DFT results

[r²SCAN+rVV10] WSe5 [P1]: mass per unit volume = 6.66 g cm⁻³, ΔE vs. competing phases = 38 meV/atom, crystal binding energy relative to isolated atoms = 3.92 eV per atom
[r2SCAN] ZnCo2Si [P4/mmm]: formation enthalpy = -0.27 eV per atom
[r2SCAN] ReSc2 [R-3m]: volume per atom = 20.7 A^3/atom
[r²SCAN+DMFT at 600 K with a fixed double counting] CrMo2B6 [R-3m], double counting: fixed, bands: r2scan, kelvin: 600: percentage of magnetic-ion-derived states at the poorer edge of the DMFT gap E_g, reported as 0 if E_g is zero or set by a wide band = 0.00 %
[r2SCAN] CuHf5As3 [P63/mcm]: K_0 = 148 GPa
[r²SCAN+rVV10] VMn2S3 [P-6m2]: formation enthalpy = -1.14 eV per atom
[r2SCAN] Ru2FeB [P-6m2]: largest site-resolved magnetic moment = 3.06 μB, saturation magnetisation μ_0M_s = 0.00 T, abs(P(E_F)) = 0.00 %, E(lowest non-FM order) − E(FM) = -183.7 meV per magnetic atom
[r²SCAN+U] VAgP2O7 [P21/c]: magnetic moment per atom = 0.18 Bohr magnetons per atom